Calculated properties

| formula | space group | system | theory | result |
|---|---|---|---|---|
| tetragonal ScNbPd14 | P4/mmm, no. 123 | neutral point defect V_Pd (site 5 of 5), periodic cell with 32 atoms | OFR2 | density of electronic states g(E) within roughly 0.4 eV on either side of the Fermi level 0.965 states/eV per atom |
| hexagonal Ti6ZnAs2 | P-62m, no. 189 | - | DFT (PBEsol) | C33 197.1 GPa; C44 92.90 GPa; Poisson's ratio νH in the Hill approximation 0.266; longitudinal acoustic velocity (polycrystalline average) 6.470 km s⁻¹; speed of sound (shear waves, polycrystal) 3.651 km s⁻¹; θD^el 483.5 K |